First-principles data

Within r2SCAN on HSE06 geometries, the boron–gallium complex (B_Ga–Ga_As) in ZB gallium monoarsenide (charge +1, spin 1/2, about Cs symmetry, nucleus: As with 1 B at 2.14 Å and 3 Ga at 2.47 to 2.49 Å, 3.47 Å from the atom with the most spin, mean of 2 alike) (remark: probably depends on the cell's size) is found to have a quadrupole coupling constant e²qQ/h of ⁷⁵As of 22.9 MHz and a Voronoi atomic spin population ρ of 0.011 electrons.